When the TaHCl3 + Cl⁺ dissociation channel of isolated TaHCl4⁺ is calculated with ωB97M-V//ωB97X-D3(BJ) (remark: not checked against measurements), the E_diss at 0 K is 7.18 eV.